Computed values

(2×2)-O_fcc/Ir(111) at θ_O = 0.25, surface O atom (bonded to H, and to Si of the adsorbate; 2.0 Å above the adsorbate-free surface's top heavy atom) beside reacted SiH2Cl2 (split into ClHSi (on Ir and O), OH (with O from the slab, with no bond to the surface) and Cl (on Ir)), areal coverage of 0.98 per square nanometer | r2SCAN ΔSCF on r2SCAN+rVV10 geometries (remark: its lab check passed, but had no case like this; other products may be lower) | E$_B$(O 1s) (E$_F$ = 0, calibrated to one experimental line): 531.23 eV
non-crystalline In–Ga–Zn oxide with [In]:[Ga]:[Zn] = 5:1:3, O atom (bonded to 2 In and 2 Zn; to 2 In and 1 Zn without the defect; 3.08 Å from the defect) at interstitial H (charge +1; as a hydroxyl; nearest metals Zn at 2.6 Å, In at 2.8 Å, Zn at 2.8 Å, In at 2.9 Å and Ga at 3.0 Å) | r²SCAN (remark: not checked against measurements; a learned potential made the glass; includes a lasting rearrangement of the glass; without the cell's charged background, about 0.2 eV higher per unit of positive charge; with the core hole its sign may differ) | initial-state O 1s core-level shift (CLS) from the mean O binding energy in the defect-free film: 0.18 eV | initial-state O 1s core-level binding energy shift relative to the same atom in the defect-free structure: 0.47 eV
gaseous PtOF⁻, anion of: fluorooxoplatinum | ωB97M-V//ωB97X-D3(BJ) | spin degeneracy of the electronic ground state: 3
180° DW on (010) in o-HfO$_2$ (Pca21), tetragonal mode not reversed, polar layers unshifted, strain ⊥ P: 0% along a, -3% along b | r2SCAN+rVV10 (remark: not checked against measurements) | areal energy density of the domain wall: 515.4 mJ/m² | rigid-wall hopping barrier for one step, O staying in its cation tetrahedron: 101.8 mJ/m² | intrinsic coercive field for rigid wall motion at 0 K, with O atoms staying within their cation tetrahedra: 5.2 MV/cm | polarisation change across the wall, with oxygen remaining in its cation tetrahedron: 118.8 μC cm⁻² | lattice expansion perpendicular to the wall plane: 12 pm
Cl adatom overlayer on Si/Ti-terminated Ti$_5$Si$_3$(0001), surface cell area 1.44 nm² | rev-vdW-DF2 (remark: the surface itself rearranges; at best metastable in rev-vdW-DF2; the program warned about an electronic state; may be far too high, as forms that rebuild the surface were set aside) | work function at a coverage of 12.5 per nm²: 5.96 eV | mean Bader partial charge summed over each adsorbate, at 12.5 adsorbates per square nanometer: -0.61 e
surface dissociation of OH* to H* + O* on Mo(110) precovered by oxygen (10.7 atoms nm⁻²), surface cell area 1.12 nm² | harmonic transition-state theory on rev-vdW-DF2 (remark: this method missed its lab check on clean surfaces' barriers; the layer has a lower arrangement that the search missed) | log10(k$_1$/s⁻¹), forward step, T = 200 °C: 1.9 | log10(k$_1$/s⁻¹), forward step, T = 300 °C: 3.8 | log10(k$_1$/s⁻¹), forward step, T = 400 °C: 5.2
tin-doped HfO$_2$ in the polar Pca2_1 phase, Sn on 6.25% of cation sites, (111) film, in-plane biaxial strain 0%, a single quasi-random Hf$_{30}$Sn$_2$O$_{64}$ configuration | r2SCAN+rVV10 (remark: not checked against measurements) | unit-cell parameter a: 5.237 Å | lattice parameter b: 5.013 Å | unit-cell edge c: 5.043 Å
[Fe(C$_2$H$_8$NO)$_2$(OH)$_2$(H$_2$O)$_2$]³⁺ complex in water, octahedral, sextet, ligand bound by 2 alcohol OH, protonated at amine N ×2 and coordinated alcohol O ×2; ligand, in any protonation state: ethanolamine | B3LYP-D4/C-PCM with no outer waters | highest harmonic frequency: 3825 cm-1
first intermediate in the aqueous cleavage of the Si-O bond of Si(NH2)(OH)2-OSiH3 (a cluster model of silicon oxynitride) by water (helped by H3PO4), 3 further explicit waters, etchant at 1 mol/L, associative path; at this point: adduct | B3LYP-D4/C-PCM | Si–O_LG distance (LG: leaving group): 1.641 Å
low-density amorphous structure of InGaZnO$_4$ at 5.24 grams per cubic centimetre, O atom (bonded to 1 In, 1 Ga and 1 Zn; 2.74 Å from the defect) at interstitial H (charge +1; as a hydroxyl; nearest metals Zn at 2.4 Å, In at 2.5 Å, In at 2.7 Å, In at 2.7 Å and Zn at 3.6 Å) | HSE06 on r2SCAN geometries (remark: such values missed their lab check; a learned potential made the glass) | C_Q (e²qQ/h) of ¹⁷O: 5.74 MHz
tetragonal Al$_3$Ru$_2$ (I4/mmm), Mg incorporated on the Al sublattice, Al site, Wyckoff 4e | GGA-PBEsol (remark: not checked against measurements) | formation energy above that of the most favorable Mg site, at the Ru-rich extreme where the formation energy of a native defect falls to zero: 0.00 eV | formation energy above that of the most favorable Mg site, at the Al-rich extreme where the formation energy of a native defect falls to zero: 0.90 eV | relative formation energy of Mg (most stable site = 0) at chemical potentials midway between the two limits: 0.00 eV
SiBr$_2$I$_2$ → SiBr$_2$I + I (gas phase) | ωB97M-V//ωB97X-D3(BJ) (remark: not checked against measurements) | 0 K bond dissociation energy: 2.88 eV
gaseous GaCl2(OtBu), name: (tert-butoxo)dichlorogallium | ωB97M-V//ωB97X-D3(BJ) | Ga 4s contribution to the orbital occupied by the extra electron at the optimized anion geometry: 35 % | Ga 4p contribution to the orbital occupied by the extra electron at the optimized anion geometry: 28 % | Cl 3p contribution to the orbital occupied by the extra electron at the optimized anion geometry: 23 % | O 2p contribution to the orbital occupied by the extra electron at the optimized anion geometry: 4 % | residual weight of the relaxed anion's extra-electron orbital after projecting out the occupied free-atom shells: 6 % | RMS radius of the excess-electron orbital in the relaxed anion: 2.0 Å
CaF$_2$ (111), ligand transfer F* + Al(CH3)3 → CH3* + AlF(CH3)2, which hands CH3 to a top Ca atom (originally bonded to 7 F), 1.52 nm² surface cell | r2SCAN+rVV10 (remark: this method missed its lab check on barriers; no saddle was found; the barrier may be largely the molecule's release from another site; the ligand ends on another atom) | forward activation barrier starting from the adsorbed reactant: 2.67 eV
Mg-substituted polar orthorhombic HfO$_2$ with Mg on 6.25% of cation sites and 3.12% of the O sites vacant to compensate it, film orientation (001), biaxial strain 0%, alloy model: one Hf$_{30}$Mg$_2$O$_{62}$ SQS, domain state: single, tensor axes: 1 = long axis, 3 = P direction from the fluorite reference | r²SCAN (remark: not checked against measurements) | elastic stiffness constant C$_{44}$: 80 GPa | elastic stiffness constant C$_{55}$: 79 GPa | elastic stiffness constant C$_{66}$: 109 GPa
gaseous MnCp, name: (cyclopentadienyl)manganese | B2GP-PLYP-D3(BJ)//ωB97X-D3(BJ) | IP_vert: 6.90 eV
a-SiO$_2$ slab with 4.1 surface OH per nm², reaction [C5H7O2]* + MoF6 → F* + [C5H7O2]MoF5* at a full inhibitor layer of acetylacetone (enol) (bound by Hacac → C5H7O2* + H*; 0.7 per nm²), 1.45 nm² supercell | rev-vdW-DF2//r2SCAN+rVV10 (remark: not checked against measurements; an unconfirmed saddle; one patch of a glass that a learned potential made; the slab has a lower form) | apparent activation energy relative to the separated reactants: 0.40 eV | E$_{TS}$ − E$_{IS}$, with the adsorbed state as initial state (IS): 1.00 eV
TaSi2 (P6222), Mo migration by the interstitial mechanism | r²SCAN | Bader charge of Mo in the lowest-energy configuration: -1.12 e | Mo magnetic moment in the lowest-energy configuration: 0.0 μB | ΔV$_{rel}$ (ground state): 25.9 Å^3 | d$_{min}$(Mo-Si) in the lowest-energy configuration: 2.24 Å | d$_{min}$(Mo-Ta) in the lowest-energy configuration: 2.62 Å
amorphous gallium zinc oxide with an atomic Ga:Zn ratio of 1:1, Zn atom (neighbours O at 1.94, 1.95, 2.05, 2.28 and 2.28 Å; nearest metal Zn at 2.76 Å; 4.37 Å from the defect) at an O vacancy (charge +1; the missing O was bonded to 2 Ga and 1 Zn; nearest metals Ga at 1.6 Å, Zn at 2.6 Å, Ga at 2.7 Å, Ga at 3.1 Å and Zn at 3.2 Å) | LAK on r2SCAN geometries (remark: not checked against measurements; a learned potential made the glass; the isotropic part lacks core polarization; this form is never the stable one in HSE06) | Fermi contact term a$_{iso}$ for ⁶⁷Zn: 13.0 MHz | ⁶⁷Zn HFC tensor principal value of least magnitude: 12.1 MHz | principal ⁶⁷Zn HFCC (middle in magnitude): 12.5 MHz | ⁶⁷Zn hyperfine principal value (largest in magnitude): 14.3 MHz
Al (Fm-3m), Ta on Al's site at the intrinsic stacking fault on (111) | RPBE on rescaled r2SCAN geometries (VASP) (remark: not checked against measurements; the reference site may not be converged) | segregation energy at the site closest to the fault plane (negative = bound): -0.056 eV
gas-phase reaction Zn(acac)2 + NH3 → Zn(NH2)(acac) + Hacac, acac: acetylacetonato | CCSD(T)//PBE0-D3(BJ) (remark: not checked against measurements) | ΔrH(298 K): 123.6 kJ mol⁻¹
gas-phase reaction tmeda → CH3N(CH3)CH2CH2 + N(CH3)2, tmeda: tetramethylethylenediamine | optB88-vdW//PBE0-D3(BJ) (remark: not checked against measurements) | heat of reaction, ΔH, at 298 K: 305.9 kJ mol⁻¹
interstitial O in a non-crystalline In-Ga-Zn mixed oxide (In:Ga:Zn = 2:1:3 by moles of metal), at a site where it rests at charge 0 as a peroxide ion, with O bonded to Zn at 1.99 Å, Zn at 2.01 Å, Zn at 2.41 Å, and O bonded to Zn at 2.05 Å, Zn at 2.18 Å, In at 2.27 Å, Fermi level at the conduction band minimum, against ½O2 | r²SCAN (remark: a learned potential made the glass; not checked against measurements, and a related check on crystals missed; one site in one model; includes a lasting rearrangement of the glass) | E^f (q = 0): 0.71 eV | E^f (q = -2): -0.06 eV
β-Si$_3$N$_4$, S incorporated on the N sublattice, N site in a shell of 3 Si, mean radius 1.73 Å, charge states +1 and 0 with net moments of 0 μB and 1 μB respectively | HISS (remark: one charge is never the lowest (negative U); such values missed their lab check) | vertical optical ionization energy, electron to the conduction band, initial charge state 0: 4.71 eV | vertical emission energy for radiative hole capture at charge state 0: 1.92 eV